Simulation summary

crystal & case & theory & remark & result \\
\hline
the reaction Mo((CH3)3CN)2(N(CH3)2)2* → Mo((CH3)3CN)(N(CH3)2)2* + (CH3)3CN* on Mo(110) precovered with 4.6 NH per nm² & 1.75 nm² cell & harmonic transition-state theory on rev-vdW-DF2 & this method missed its lab check on clean surfaces' barriers; may be too fast, as any rise to the separated fragments isn't counted & log10 of the forward rate constant in s⁻¹ (200 °C) 6.7; log10 of the forward rate constant in s⁻¹ (300 °C) 7.9; log10 of the forward rate constant in s⁻¹ (400 °C) 8.8; log10 of the reaction probability per collision from the gas (300 °C, if the layer doesn't block it) 0.0 \\
reaction Ru(tmm)(CO)3* → Ru(CH2C(CH)CH2)(CO)3* + H* on Ru(0001) precovered with 7.5 H per nm² & 1.59 nm² cell, tmm: trimethylenemethane & harmonic transition-state theory on optB88-vdW//rev-vdW-DF2 & the same calculation in rev-vdW-DF2 missed its lab check on clean surfaces' barriers; an adsorbed state may be short-lived; may be too fast, as any rise to the separated fragments isn't counted & log10 of the forward rate constant in s⁻¹ (200 °C) 10.8; log10 of the forward rate constant in s⁻¹ (300 °C) 11.2; log10 of the forward rate constant in s⁻¹ (400 °C) 11.6 \\